harmonic transition-state theory on RPBE//rev-vdW-DF2 predicts that the surface step NbI* + H* → Nb* + HI* over Si-terminated NbSi$_{2}$(10$\bar{1}$2) has a log10 of the forward rate constant in s⁻¹ at 200 °C, per site at unit coverages of -12.9, a log10 of the forward rate constant in s⁻¹ at 300 °C, per site at unit coverages of -8.1 and a log10 of the forward rate constant in s⁻¹ at 400 °C, per site at unit coverages of -4.8. harmonic transition-state theory on r2SCAN+rVV10//rev-vdW-DF2 gives the cleavage of adsorbed SiF$_{3}$ into adsorbed SiF$_{2}$ and one F adatom on the Si-terminated (021) face of TiSi$_{2}$ in the C49 structure (lattice constants ordered a < c < b) (remark: the same calculation in rev-vdW-DF2 missed its lab check on barriers) a decadic logarithm of the forward rate coefficient in s⁻¹ at 200 °C of 3.2, a decadic logarithm of the forward rate coefficient in s⁻¹ at 300 °C of 4.8, a decadic logarithm of the forward rate coefficient in s⁻¹ at 400 °C of 5.9 and a log10 k$_{b}$ (s⁻¹ per site, unit coverages) at 300 °C of 5.9.